DFT results

r²SCAN with HSE06 band edges run on CaSn(BO3)2 (space group R-3), N on O's site finished: emission FWHM at 300 K for hole capture in charge state -1 = 0.79 eV
r2SCAN run on monoclinic Ba2WO3F4 (space group Cc, no. 9), neutral O-site vacancy, 4a site (0.37, 0.06, 0.79), O-rich conditions finished: formation energy = 5.33 eV
r2SCAN run on orthorhombic Be2PN3 (space group Cmc2_1, no. 36) finished: computed Eg (direct) = 5.71 eV
r2SCAN run on Ca2Ge0.125Si0.875O4 (space group Pnma, no. 62), randomly mixed alloy finished: heat of mixing = 0.7 meV per atom, mixing enthalpy interaction parameter = 0.045 eV per shared site, mass density = 3.06 g/cc, volume expansion relative to Vegard's rule = 0.0 %
HSE06 run on zinc-blende GaAs (space group F-43m), Be on Ga's site next to C on As's site (remark: shallow levels aren't counted) finished: only thermodynamically stable charge state = -2 e
r²SCAN+U run on 2H-silver cobalt oxide, (11-20) surface, AgCoO2 termination above AgCoO2, from the bulk band edges finished: E_vac − E_VBM = 5.52 eV
r2SCAN run on alpha-quartz SiO2 (space group P3221), Al on Si's site next to interstitial H finished: metastable (0/−) charge transition level above the VBM = 6.23 eV
HSE06 run on orthorhombic CoGeTe (space group Pbca, no. 61), (100) surface, Ge termination above Te, from the bulk band edges finished: E_vac − E_VBM = 5.24 eV
r²SCAN+rVV10 run on triclinic C11H18CdO10 (space group P-1, no. 2), (100) surface, O termination above H (out of CH2O), O, CH (out of CH2O), HO (out of CH2O), CHO (out of CH2O) and H finished: vertical relaxation of surface oxygen (negative towards the centre of the slab) = -0.73 Å
r2SCAN run on Mg5Pd10Si16 (space group F-43m), (111) surface, ending in 3 Pd over 3 Si finished: electron work function = 4.88 eV
r²SCAN on a learned potential's paths run on post-perovskite calcium iridate, O vacancy diffusion, path: the easiest finished: Em = 2.40 eV
r²SCAN+rVV10 with HSE06 band edges run on tetragonal barium ditelluride (BaTe2) (space group I4/mcm, no. 140), Sb dopant on a Te site, under the most favorable growth conditions for the defect finished: defect formation energy of the +1 charge state for EF at the valence band edge = 1.80 eV, defect formation energy of the 0 charge state for EF at the valence band edge = 1.64 eV, defect formation energy of the -1 charge state for EF at the valence band edge = 1.85 eV